Formula; Space group; Method; Spin moment of ytterbium [μB]
rhombohedral NaYbS₂; R-3m, rhombohedral; PBE+D3; 0.52